Calculated properties

Within TASK, vacant O site near the boundary between non-crystalline SiO2 and non-crystalline InGaZnO4 (model 2) (2-coordinated site (all Si) in amorphous SiO2, 4.4 Å away from interface 2) (remark: one site in one model; shallow levels aren't counted) is found to have a stable charge with the Fermi level at the VBM of amorphous InGaZnO4 of 2 e and a stable charge with the Fermi level at the CBM of amorphous InGaZnO4 of 0.00 e.